Calculations on ordered Sn₀.₂₅Si₀.₇₅ (100) in Pmma, #51 (slab thickness 7.9 Å, H-passivated) with revPBE yield a surface energy relative to the bulk and H2 molecules of 0.009 J/m².
With MACE-MPA-0 (machine-learned potential), we obtain for ordered Si₀.₅Ge₀.₅ (001) in Pnma, #62 (slab thickness 6.8 Å, H-passivated) a surface energy relative to the bulk and H2 molecules of 0.128 J/m².
Calculations on GeSi₅ (010) in Imm2, #44 (slab thickness 5.8 Å, H-passivated) with DFT-PBEsol yield a surface energy relative to the bulk and H2 molecules of 0.177 J/m².
Calculations on the (110) face of diamond (C) (slab thickness 12.6 Å, H-passivated) with PET-OMAD-S (machine-learned potential) yield a surface energy relative to the bulk and H2 molecules of -0.863 J/m².
With DFT (r2SCAN), we obtain for the (11-20) surface of Ge3Si in R3m (9.9 Å film, hydrogen-capped) a surface energy relative to the bulk and H2 molecules of 0.292 J/m².
Calculations on hexagonal diamond Sn (10-10) in P6₃/mmc, #194 (slab thickness 4.0 Å, H-passivated) with PET-OMat-S (machine-learned potential) yield a surface energy relative to the bulk and H2 molecules of 0.339 J/m².
With DFT (r2SCAN), we obtain for ordered Ge₀.₂₅Si₀.₇₅ (010) in Pmn2₁, #31 (slab thickness 7.8 Å, H-passivated) (remark: doubtful: it includes the strain energy of another functional's geometry) a surface energy relative to the bulk and H2 molecules of 0.243 J/m².
With DFT-PBEsol, we obtain for the (100) surface of SnGe4Si in Imm2 (6.1 Å film, hydrogen-capped) a surface energy relative to the bulk and H2 molecules of 0.331 J/m².
With PET-OMAD-S (machine-learned potential), we obtain for ordered Sn₀.₂₅Si₀.₂₅Ge₀.₅ (110) in I-42d, #122 (slab thickness 6.3 Å, H-passivated) a surface energy relative to the bulk and H2 molecules of 0.317 J/m².
Calculations on SnSi₅ (010) in Imm2, #44 (slab thickness 17.8 Å, H-passivated) with DFT (LDA) (remark: doubtful: it includes the strain energy of another functional's geometry) yield a surface energy relative to the bulk and H2 molecules of 0.128 J/m².
Calculations on Si (110) (slab thickness 17.4 Å, H-passivated) with DFT (LDA) yield a surface energy relative to the bulk and H2 molecules of -0.007 J/m².
With revPBE, we obtain for 3C-SiC (110) (slab thickness 7.7 Å, H-passivated) (remark: doubtful: it includes the strain energy of another functional's geometry) a surface energy relative to the bulk and H2 molecules of -0.105 J/m².
Calculations on ST12 Ge (001) (slab thickness 5.3 Å, H-passivated) with DFT (LDA) (remark: doubtful: it includes the strain energy of another functional's geometry) yield a surface energy relative to the bulk and H2 molecules of 0.186 J/m².
With DFT-PBEsol, we obtain for ordered Sn₀.₂₅Ge₀.₇₅ (11-20) in R3m, #160 (slab thickness 6.3 Å, H-passivated) a surface energy relative to the bulk and H2 molecules of 0.359 J/m².
Calculations on Si₃CGe₂ (100) in I-4m2, #119 (slab thickness 3.7 Å, H-passivated) with DFT-PBE (remark: doubtful: it includes the strain energy of another functional's geometry) yield a surface energy relative to the bulk and H2 molecules of -0.227 J/m².
With DFT-PBE, we obtain for SnSi₂Ge₃ (100) in Pmn2₁, #31 (slab thickness 8.2 Å, H-passivated) a surface energy relative to the bulk and H2 molecules of 0.247 J/m².